First-principles data

compound	space group	functional	result
strontium copper germanide Sr2CuGe2	C2/m	r2SCAN	resistivity–mean free path product along the worst axis 57.5 ×10⁻¹⁶ Ω m²
Zr-Co-Sn compound ZrCo4Sn6	I-42m	r2SCAN	resistivity–mean free path product along the worst axis 25.3 ×10⁻¹⁶ Ω m²; spin polarisation of the current -1 %
zirconium sulfide Zr7S12	P-1	r2SCAN	resistivity–mean free path product along the worst axis 257 ×10⁻¹⁶ Ω m²
calcium tungsten oxide CaW3O9	P2_1/m	r2SCAN+U	resistivity–mean free path product along the worst axis 298 ×10⁻¹⁶ Ω m²; spin polarisation of the current 100 %
La-Au-Sn compound La5AuSn3	P6_3/mcm	r2SCAN	resistivity–mean free path product along the worst axis 74.9 ×10⁻¹⁶ Ω m²; spin polarisation of the current 64 %
Pd-Ag-Ga compound Pd2AgGa8	C2/m	r2SCAN	resistivity–mean free path product along the worst axis 25.9 ×10⁻¹⁶ Ω m²
RuRh4Ga5	P4/mmm	r2SCAN	resistivity–mean free path product along the worst axis 23.9 ×10⁻¹⁶ Ω m²
CoPt6Zn5	Immm	r2SCAN	resistivity–mean free path product along the worst axis 19.9 ×10⁻¹⁶ Ω m²
Ti-Pt-Cu-Au compound TiPtCuAu	I-4m2	r2SCAN	resistivity–mean free path product along the worst axis 78.2 ×10⁻¹⁶ Ω m²
scandium hafnium titanium arsenide Sc2HfTiAs4	P2/m	r2SCAN	resistivity–mean free path product along the worst axis 70.6 ×10⁻¹⁶ Ω m²
Zr4P3S	R-3m	r2SCAN	resistivity–mean free path product along the worst axis 30.1 ×10⁻¹⁶ Ω m²
Pt4Sb3As	P-6m2	r2SCAN	resistivity–mean free path product along the worst axis 14.2 ×10⁻¹⁶ Ω m²
Hf2BBi	R-3m	r2SCAN	resistivity–mean free path product along the worst axis 22.5 ×10⁻¹⁶ Ω m²
ytterbium iron germanide YbFeGe	C2/m	r2SCAN	resistivity–mean free path product along the worst axis 31.9 ×10⁻¹⁶ Ω m²
Sc-Cu-Sn compound ScCuSn2	Cmcm	r2SCAN	resistivity–mean free path product along the worst axis 34.6 ×10⁻¹⁶ Ω m²
calcium rhodium boride CaRh4B4	P4_2/n	r2SCAN	resistivity–mean free path product along the worst axis 43.7 ×10⁻¹⁶ Ω m²